Formula, System, Method, Remark, Result
2-atom nickel cluster supported on hydroxylated α-Al₂O₃(0001) bearing 15.3 bridging OH per square nanometre, most stable flat-lying geometry, r2SCAN+rVV10, may include a change of the surface itself, "min. d(Ni–Ni), intracluster 2.23 Å; d_min to surface O 1.97 Å; sum of the Bader charges of the cluster atoms 0.01 e; ms of the cluster (Hirshfeld, net) 2.1 Bohr magnetons; metal–support adhesion energy of the whole cluster, with the free cluster held in its adsorbed shape (positive if bound) 1.64 eV"
a 5-atom Ni cluster on Cu(111), lowest flat-lying form, r2SCAN+rVV10, -, "min. d(Ni–Ni), intracluster 2.32 Å; d_min to surface Cu 2.38 Å; sum of the Bader charges of the cluster atoms 0.05 e; ms of the cluster (Hirshfeld, net) 4.4 Bohr magnetons; metal–support adhesion energy of the whole cluster, with the free cluster held in its adsorbed shape (positive if bound) 9.04 eV"